compound & case & functional & remark & r(Ru···N) of the scissile bond in the transition structure [Å] & ν‡ (magnitude of the imaginary frequency, fixed slab) [cm⁻¹] & net adsorbate charge at the transition state from Bader analysis [e] & zero-point vibrational energy correction to the forward reaction barrier [eV] \\
\hline
reaction Ru(Me-amd)2(CO)2* → Ru(Me-amd)(CO)2* + Me-amd* on Ru(10-11) & Me-amd: N,N'-dimethylacetamidinate & rev-vdW-DF2 & a lower path, on which other bonds change too, may exist & 2.71 & 120 & -1.31 & -0.03 \\